- Zn₂Pb₃SeSTe₃ [Cm]: HSE06 (remark: doubtful: it includes the strain energy of another functional's geometry) energy of mixing from Pb3Zn2S2Te3 and Pb3Zn2Se2Te3 in the Cm structure -2.868 meV/atom